Simulation summary

rVV10 gives C$_4$H$_6$N$_2$Te$_2$Ge (space group Pmmn) (under 2 GPa) (remark: doubtful: the cell isn't fully relaxed) a lowest zone-center optical phonon frequency (negative if imaginary) of 27.80 1/cm.

MACE-MPA-0 (machine-learned potential) predicts that LaAuPb (space group P6$_3$mc) has a lowest zone-center optical phonon frequency (negative if imaginary) of 47.80 1/cm.

PET-MAD-S 1.6 (machine-learned potential) predicts that K$_4$Zn$_4$As$_2$BiSb (space group I4mm) has a lowest zone-center optical phonon frequency (negative if imaginary) of 58.10 1/cm.

PBEsol gives Ga2AlAs3 (space group I-4m2) (-2.4% biaxial strain in the (001) plane) a lowest zone-center optical phonon frequency (negative if imaginary) of 72.29 1/cm.